Calculated properties

Si(100)(2×1) with OH–Si–Si–H dimers all oriented the same way in the row, after Cl replaces 0.8 OH/nm², recoil ejection of SiCl from the surface, 10.16 eV of recoil energy imparted along the outward normal to the entire SiCl moiety, attached via 3 Si–Si bonds with its Si lying 2.10 Å beneath the topmost atom, 1.18 nm² simulation cell, 0 K, single run / r²SCAN molecular dynamics / SiCl height at 10.3 fs relative to its initial position: 0.56 Å / SiCl height at 19.3 fs relative to its initial position: 1.01 Å / SiCl height at 31.3 fs relative to its initial position: 1.51 Å / SiCl height at 46.3 fs relative to its initial position: 2.03 Å / SiCl height at 62.8 fs relative to its initial position: 2.50 Å / SiCl height at 85.3 fs relative to its initial position: 3.02 Å